First-principles data

compound & symmetry & case & functional & remark & result & experiment \\
\hline
Cu$_2$O (cuprous oxide) & Pn$\bar{3}$m, no. 224 & +2.4% isotropic strain within the (001) plane & rigid-ion Morse (force field) & without LO-TO splitting & maximum zone-center phonon frequency (no LO-TO splitting) 728 cm^-1 & unstrained Cu2O (Pn-3m): highest zone-centre phonon 79 meV (Γ4- (Γ15-) mode) \\
Zr$_3$Mo$_2$Si$_3$ & P6$_3$/mcm, no. 193 & - & RPBE & - & electronic density of states near the Fermi level (within about 0.4 eV) 0.583 states/eV per atom & - \\